Relaxed structures from a DFT study of these cases:
- interstitial He in W (Pm-3n)
- a neutral W vacancy in W (Pm-3n); the lowest of the inequivalent W sites
- He trapped at a vacancy in W (Pm-3n); the lowest of the inequivalent W sites
- He migration by the interstitial mechanism in W (Pm-3n)

They can include metastable forms, forms that only their symmetry keeps from distorting, and reference structures, such as a clean host or a free molecule. Many lattices were held, and may come from another functional. Learned potentials proposed many of the starting structures, and made any amorphous part.

A supercell (1 He and 128 W atoms), relaxed in r2SCAN:
129
Lattice="10.1211 0 10.1211 0 10.1211 10.1211 -10.1211 0 10.1211" pbc="T T T"
W -1.265 -0.001 2.53
W -0.009 2.524 3.797
W -2.531 1.268 5.061
W 2.525 1.264 5.069
W 0.002 5.059 5.064
W 0.001 2.53 6.327
W -3.794 0 7.591
W 6.325 -0.001 7.59
W -2.527 2.529 7.592
W 2.531 2.531 7.594
W -1.262 5.06 7.592
W 1.264 5.058 7.592
W -5.049 2.529 8.856
W 0.004 2.531 8.853
W 5.06 2.53 8.857
W 0 7.591 8.857
W 5.061 0.003 10.119
W 10.118 0 10.122
W -7.606 1.254 10.11
W -2.508 1.258 10.116
W 2.534 1.264 10.122
W 7.59 1.265 10.123
W -2.515 3.798 10.116
W 2.534 3.792 10.118
W 0.004 5.062 10.121
W 5.06 5.059 10.122
W -2.53 6.329 10.123
W 2.531 6.324 10.124
W -4.907 2.441 11.379
W 0.011 2.53 11.381
W 5.064 2.531 11.388
W 0 7.59 11.386
He -6.617 3.543 11.66
W 1.27 0.001 12.65
W 6.327 0.003 12.65
W 2.533 2.532 12.649
W -1.267 5.059 12.649
W 1.264 5.061 12.647
W 3.802 0.01 12.651
W -7.642 2.476 12.703
W -2.507 2.524 12.658
W 7.589 2.53 12.651
W -3.795 5.071 12.652
W 3.795 5.06 12.65
W 6.323 5.059 12.65
W -6.317 5.216 12.743
W -2.532 7.593 12.652
W 2.531 7.587 12.651
W 1.263 10.113 12.656
W -5.048 2.515 13.925
W 0.002 2.531 13.91
W 5.061 2.533 13.917
W -5.054 7.614 13.924
W -0.001 7.59 13.915
W 5.059 7.588 13.918
W 0 0 15.182
W 5.063 0.008 15.184
W -2.529 1.264 15.184
W 2.532 1.272 15.18
W -7.59 3.799 15.189
W -2.529 3.794 15.182
W 2.53 3.799 15.169
W 7.591 3.794 15.181
W -5.056 5.066 15.196
W -0.002 5.062 15.173
W 5.063 5.06 15.179
W -7.595 6.336 15.204
W -2.53 6.328 15.182
W 2.532 6.328 15.178
W 7.592 6.325 15.182
W -2.53 8.857 15.182
W 2.53 8.854 15.182
W -0.004 10.117 15.186
W 5.06 10.118 15.181
W -5.063 2.532 16.45
W -0.005 2.531 16.44
W -0.001 7.59 16.445
W 5.061 7.59 16.445
W 5.061 2.533 16.45
W -5.061 7.596 16.451
W -1.266 -0.001 17.711
W -2.536 2.529 17.71
W 2.525 2.523 17.688
W -6.327 5.061 17.718
W -3.8 5.06 17.712
W -1.269 5.06 17.707
W 1.258 5.066 17.688
W 3.801 5.066 17.698
W 6.329 5.059 17.711
W -7.592 7.592 17.719
W -2.53 7.59 17.712
W 2.529 7.588 17.709
W 7.589 7.588 17.714
W -6.324 10.12 17.712
W -1.261 10.119 17.713
W 1.268 10.12 17.713
W 3.797 10.12 17.712
W -0.021 2.524 18.967
W -5.06 7.59 18.981
W 0 7.589 18.976
W 5.06 7.591 18.974
W 2.444 3.798 20.081
W -2.536 3.792 20.241
W -0.015 5.064 20.237
W 5.069 5.067 20.234
W -2.53 6.322 20.244
W 2.529 6.326 20.232
W -2.525 8.85 20.243
W -7.588 8.851 20.244
W 2.534 8.851 20.242
W 7.591 8.856 20.242
W -5.055 10.105 20.239
W 0.008 10.119 20.24
W -0.007 2.53 21.502
W -5.059 7.583 21.51
W -0.001 7.592 21.507
W 5.065 7.604 21.503
W -1.268 5.058 22.771
W 1.252 5.074 22.788
W -2.529 7.584 22.774
W 2.524 7.614 22.778
W -6.319 10.11 22.773
W -3.786 10.098 22.777
W -1.258 10.115 22.771
W -0.001 7.593 24.039
W -2.528 8.853 25.303
W 2.532 8.861 25.308
W 0 7.592 26.57
W 1.264 10.118 27.831

A supercell (1 He and 128 W atoms), relaxed in r2SCAN:
129
Lattice="10.1211 0 10.1211 0 10.1211 10.1211 -10.1211 0 10.1211" pbc="T T T"
W -1.264 0.003 2.527
W 1.266 0.005 2.526
W 0 2.522 3.801
W 0 0.001 5.058
W -2.531 1.264 5.061
W 2.53 1.266 5.065
W -0.009 5.06 5.094
W -0.003 2.527 6.332
W -1.266 0 7.591
W 1.264 0.001 7.59
W 3.797 0.001 7.59
W 6.326 0 7.591
W -2.532 2.53 7.593
W 2.53 2.529 7.6
W -1.266 5.06 7.601
W 1.264 5.06 7.609
W -5.053 2.531 8.851
W -0.005 2.53 8.86
W 5.065 2.53 8.86
W -0.005 7.59 8.86
W -5.059 0.001 10.119
W 10.12 0.001 10.119
W -7.591 1.243 10.116
W -2.533 1.266 10.125
W 2.53 1.275 10.122
W 7.594 1.266 10.125
W -2.536 3.796 10.126
W 2.53 3.797 10.125
W -5.057 5.06 10.119
W -0.003 5.06 10.126
W 5.063 5.06 10.126
W -2.536 6.325 10.126
W 2.53 6.323 10.125
W -5.071 2.54 11.386
W -0.004 2.526 11.386
W 5.065 2.526 11.386
W -0.005 7.595 11.386
W -6.327 0.005 12.647
W -3.797 0.002 12.648
W 2.53 2.527 12.647
W 1.267 5.06 12.648
W 3.793 5.06 12.648
W 2.53 7.593 12.647
W -7.591 2.526 12.654
W -2.532 2.529 12.654
W 7.592 2.528 12.654
W -3.774 5.06 12.657
W -1.255 5.06 12.65
W 6.315 5.06 12.65
W -2.532 7.592 12.654
W -6.256 5.06 12.811
W -5.061 2.522 13.922
W 0 2.525 13.913
W 5.06 2.525 13.913
W -5.061 7.598 13.922
W 0 7.595 13.913
W 5.06 7.595 13.914
W -5.061 0.001 15.179
W -2.53 1.264 15.182
W 2.53 1.264 15.171
W -7.591 3.786 15.222
W -2.529 3.793 15.183
W 2.53 3.795 15.164
W 7.589 3.793 15.183
W -5.052 5.06 15.215
W -0.001 5.06 15.172
W 5.061 5.06 15.173
W -7.591 6.334 15.222
W -2.529 6.327 15.183
W 2.53 6.326 15.164
W 7.589 6.327 15.183
W -2.53 8.856 15.182
W 2.53 8.856 15.171
W -5.061 10.12 15.179
W -0.003 2.527 16.441
W 5.063 2.527 16.441
W -0.003 7.593 16.441
W 5.063 7.593 16.441
W -5.058 2.527 16.453
W -5.058 7.593 16.453
W -2.529 2.53 17.715
W 2.53 2.521 17.679
W -6.325 5.06 17.73
W -3.795 5.06 17.723
W -1.264 5.06 17.707
W 1.256 5.06 17.672
W 3.804 5.06 17.672
W 6.324 5.06 17.708
W -7.591 7.592 17.721
W -2.529 7.59 17.715
W 2.53 7.599 17.679
W 7.589 7.59 17.715
W -6.325 10.119 17.711
W -3.795 10.12 17.712
W -0.008 2.53 18.972
W -5.056 7.59 18.981
W -0.008 7.59 18.972
W 5.068 7.59 18.972
W 2.53 3.724 20.083
W 2.53 6.396 20.083
W -2.525 3.796 20.247
W -0.004 5.06 20.241
W -2.525 6.325 20.247
W -7.591 8.845 20.244
W -2.528 8.854 20.246
W 2.53 8.877 20.237
W 7.588 8.854 20.246
W -0.002 10.119 20.24
W 5.062 10.119 20.24
W 0.01 2.54 21.508
He 2.527 5.061 21.506
W -5.056 7.595 21.508
W 0.01 7.581 21.508
W 5.05 7.58 21.508
W -1.287 5.06 22.778
W -2.529 7.592 22.775
W 2.53 7.594 22.774
W -1.264 10.118 22.769
W 1.265 10.115 22.768
W 3.795 10.116 22.768
W 6.324 10.118 22.769
W 1.195 5.061 22.933
W 0 7.598 24.043
W -2.531 8.856 25.304
W 2.53 8.854 25.307
W 0 10.12 25.301
W -0.003 7.593 26.574
W -1.266 10.12 27.833
W 1.263 10.119 27.832

A supercell (1 He and 128 W atoms), relaxed in r2SCAN:
129
Lattice="10.1211 0 10.1211 0 10.1211 10.1211 -10.1211 0 10.1211" pbc="T T T"
W -0.013 2.529 3.817
W -2.533 1.263 5.067
W 2.533 1.262 5.075
W -0.002 5.061 5.064
W 0.005 2.53 6.336
W 3.797 0 7.588
W 6.324 -0.001 7.59
W -2.519 2.529 7.59
W 2.532 2.529 7.598
W -1.26 5.063 7.592
W 1.266 5.061 7.591
W -5.023 2.53 8.843
W 0.005 2.529 8.862
W 5.053 2.529 8.853
W 0.005 7.596 8.852
W -7.478 1.203 10.029
W -10.112 0.011 10.125
W -2.518 1.266 10.123
W 2.526 1.267 10.121
W 7.554 1.256 10.116
W -2.518 3.793 10.123
W 2.526 3.792 10.121
W -5.039 5.065 10.114
W 0.002 5.062 10.12
W 5.052 5.063 10.12
W -2.526 6.325 10.121
W 2.528 6.319 10.119
He -8.519 2.551 11.198
W -5.05 2.529 11.387
W -0.002 2.529 11.391
W 5.038 2.53 11.38
W 0.003 7.595 11.381
W -6.325 5.067 12.649
W -3.796 5.061 12.65
W 3.79 5.062 12.649
W 2.531 7.59 12.647
W -2.526 2.529 12.651
W 2.523 2.53 12.651
W 7.54 2.529 12.673
W -1.265 5.062 12.65
W 1.261 5.062 12.651
W 6.315 5.067 12.652
W -2.529 7.588 12.651
W -1.277 10.105 12.658
W 1.258 10.111 12.654
W -7.55 2.528 12.762
W -5.048 2.529 13.919
W 0 2.529 13.921
W 5.05 2.53 13.912
W -5.06 7.588 13.913
W 0.002 7.59 13.914
W 5.061 7.592 13.913
W -0.001 0 15.182
W -2.527 1.265 15.183
W 2.528 1.265 15.178
W -7.588 3.796 15.195
W -2.527 3.793 15.183
W 2.528 3.794 15.178
W 7.589 3.796 15.189
W -5.059 5.061 15.18
W -0.001 5.059 15.181
W 5.06 5.062 15.177
W -7.592 6.327 15.184
W -2.529 6.324 15.182
W 2.528 6.326 15.177
W 7.59 6.329 15.183
W -2.531 8.851 15.183
W 2.529 8.852 15.183
W -0.002 10.119 15.185
W 5.062 10.119 15.181
W -5.059 2.529 16.448
W 5.068 2.53 16.442
W -5.059 7.589 16.443
W 0 7.588 16.443
W 5.063 7.59 16.443
W 0.004 2.53 16.455
W -1.263 0.002 17.72
W 1.266 -0.001 17.705
W -2.536 2.529 17.714
W 2.542 2.529 17.695
W -6.324 5.059 17.709
W -3.796 5.059 17.712
W -1.264 5.057 17.719
W 1.266 5.059 17.704
W 3.802 5.063 17.695
W 6.331 5.061 17.706
W -7.588 7.59 17.708
W -2.527 7.587 17.712
W 2.533 7.59 17.708
W 7.594 7.593 17.712
W -6.319 10.117 17.695
W -3.79 10.12 17.706
W -1.26 10.117 17.713
W 1.265 10.118 17.712
W -0.03 2.529 18.978
W -5.058 7.588 18.974
W 0.004 7.584 18.973
W 5.064 7.592 18.974
W 2.647 3.856 20.145
W -2.567 3.803 20.237
W 0.009 5.048 20.246
W -2.53 6.328 20.241
W 2.534 6.345 20.23
W -7.587 8.835 20.23
W -2.526 8.855 20.242
W 2.528 8.862 20.24
W 7.591 8.852 20.241
W -5.04 10.116 20.235
W 0.002 10.118 20.241
W 5.052 10.117 20.241
W -0.265 2.528 21.535
W -5.06 7.59 21.504
W 0.002 7.585 21.502
W 5.061 7.59 21.504
W -1.277 5.075 22.779
W 1.258 5.072 22.778
W -2.529 7.592 22.772
W 2.531 7.59 22.768
W -6.325 10.113 22.772
W -3.796 10.119 22.771
W -1.265 10.118 22.771
W 1.261 10.118 22.772
W 3.789 10.118 22.77
W 6.315 10.113 22.773
W 0.002 7.59 24.035
W -2.528 8.856 25.303
W 2.528 8.854 25.299
W 5.06 10.118 25.298
W 0 7.592 26.564

A supercell (1 He and 127 W atoms), relaxed in r2SCAN:
128
Lattice="10.1211 0 10.1211 0 10.1211 10.1211 -10.1211 0 10.1211" pbc="T T T"
W 0.021 -0.001 0.026
W -1.136 0 2.531
He 1.235 0.001 2.527
W -0.008 2.534 3.805
W 0.022 -0.001 5.035
W -5.05 -0.001 5.054
W 5.045 -0.001 5.065
W -2.516 1.267 5.061
W 2.531 1.275 5.062
W 0.001 2.528 6.335
W -6.328 -0.001 7.588
W -3.798 -0.001 7.589
W -1.27 -0.001 7.591
W 1.262 -0.001 7.586
W 3.793 -0.001 7.595
W 6.323 -0.001 7.595
W -2.532 2.528 7.593
W 2.529 2.531 7.593
W -1.27 5.06 7.592
W 1.261 5.06 7.592
W 0.001 7.592 8.848
W -5.064 2.532 8.857
W -0.003 2.527 8.862
W 5.062 2.527 8.858
W -5.076 -0.001 10.119
W -0.008 -0.001 10.126
W 5.071 -0.001 10.13
W -7.589 1.275 10.121
W -2.543 1.264 10.128
W 2.532 1.262 10.122
W 7.605 1.267 10.122
W -2.539 3.793 10.123
W 2.526 3.789 10.125
W -0.007 5.057 10.12
W 5.055 5.059 10.124
W -2.535 6.325 10.119
W 2.522 6.316 10.124
W -5.081 2.529 11.385
W -0.008 2.529 11.391
W 5.067 2.523 11.389
W -0.007 7.586 11.378
W -6.46 -0.001 12.652
W -3.885 -0.001 12.653
W -1.302 0 12.652
W 1.262 -0.001 12.652
W 3.825 -0.001 12.652
W 6.41 -0.001 12.652
W -7.62 2.503 12.652
W -2.549 2.522 12.652
W 2.531 2.525 12.652
W 7.599 2.533 12.652
W -6.329 5.059 12.652
W -3.802 5.057 12.652
W -1.271 5.057 12.652
W 1.258 5.064 12.652
W 3.792 5.061 12.652
W 6.319 5.063 12.652
W -2.522 7.587 12.652
W 2.502 7.617 12.652
W -5.081 2.529 13.919
W -0.008 2.529 13.914
W 5.067 2.524 13.916
W -5.054 7.596 13.916
W -0.007 7.586 13.926
W 5.04 7.592 13.919
W -0.008 -0.001 15.179
W -2.543 1.264 15.177
W 2.532 1.262 15.182
W -7.598 3.804 15.181
W -2.539 3.793 15.181
W 2.526 3.789 15.18
W 7.586 3.795 15.185
W -5.066 5.061 15.181
W -0.006 5.058 15.184
W 5.055 5.059 15.181
W 10.115 5.062 15.184
W -7.595 6.331 15.18
W -2.535 6.325 15.185
W 2.523 6.316 15.181
W 7.582 6.327 15.181
W 2.53 8.845 15.182
W -2.516 8.853 15.183
W -5.064 2.531 16.448
W -0.003 2.527 16.442
W 5.062 2.527 16.447
W -5.059 7.593 16.446
W 5.058 7.588 16.448
W 0.001 7.592 16.457
W -1.27 -0.001 17.713
W 1.263 -0.001 17.718
W -2.532 2.528 17.711
W 2.529 2.531 17.712
W -6.329 5.06 17.713
W -3.8 5.06 17.713
W -1.269 5.06 17.713
W 1.261 5.06 17.713
W 3.792 5.06 17.713
W 6.321 5.06 17.713
W -7.592 7.589 17.712
W -2.532 7.592 17.714
W 2.529 7.589 17.714
W 7.589 7.592 17.712
W 0.001 2.528 18.969
W -5.063 7.588 18.977
W -0.003 7.593 18.983
W 5.062 7.593 18.979
W -2.536 3.795 20.241
W 2.523 3.804 20.245
W -0.006 5.062 20.242
W 5.055 5.061 20.245
W -2.539 6.327 20.245
W 2.526 6.331 20.246
W -7.59 8.845 20.242
W -2.543 8.856 20.249
W 2.532 8.858 20.244
W 7.604 8.852 20.243
W -0.008 2.534 21.499
W -5.081 7.591 21.506
W -0.008 7.591 21.512
W 5.067 7.596 21.51
W -1.271 5.063 22.773
W 1.258 5.056 22.773
W -2.549 7.598 22.773
W 2.531 7.595 22.773
W -0.008 7.591 24.035
W -2.543 8.856 25.298
W 2.532 8.858 25.303
W -0.003 7.593 26.563
